First-principles data

With ωB97M-V//PBE0-D3(BJ), we obtain for the gas-phase reaction IrCp(CO)(PH3) → IrCp(PH3) + CO (remark: not checked against measurements; a species has a lower, rearranged form) a BDE_298 of 276.9 kJ mol⁻¹, a ΔG_rxn at 298 K and 1 bar of 227 kJ mol⁻¹, a ΔG_rxn at 500 K and 1 bar of 193 kJ mol⁻¹ and a ΔG_rxn at 700 K and 1 bar of 159 kJ mol⁻¹.
Calculations on the NH2NH* fragmentation step giving NH2* + NH* on an Mo(110) slab with RPBE//rev-vdW-DF2 (remark: not checked against measurements) yield a reaction energy for separately adsorbed reactants and products of -2.26 eV.
Calculations on an O atom (neighbours Ga at 1.93 Å (which has 5 O), Zn at 2.04 Å (4 O), In at 2.19 Å (6 O), In at 2.22 Å (6 O)) in a-InGaZnO4 obtained at a quenching rate of 270 K ps⁻¹ (melt-quench model no. 4, without defects, 1 eV smearing, energy calibration from the experimental ZnO peak position) with r2SCAN with a full core hole (remark: such values missed their lab check; a learned potential made the glass) yield an O K-edge XANES onset energy at σ = 0.25 Mb of 532.22 eV, a center of gravity of the O K-edge absorption from 528 to 548 eV of 538.42 eV, an O K-edge XANES peak energy (peak 1 of 2) of 533.9 eV and an O K-edge absorption peak energy (2nd of 2 peaks) of 539.4 eV.
Calculations on klockmannite CuSe (after r2SCAN structural relaxation) with PBEsol + Boltzmann transport with a constant mean free path (remark: the same calculation in r2SCAN missed its lab check; so anisotropic that a polycrystal's value can lie far from the mean) yield an ordinary low-field Hall coefficient RH for B ∥ a at 295 K (negative for electrons) of 4.92 ×10⁻¹⁰ m³/C, an ordinary Hall resistivity per unit field ρH/B at 295 K for weak B along c (negative for electron-like conduction) of 7.76 ×10⁻¹⁰ m³/C and a low-field ordinary Hall constant at 295 K, averaged over field directions (positive if hole-like) of 5.87 ×10⁻¹⁰ m³/C.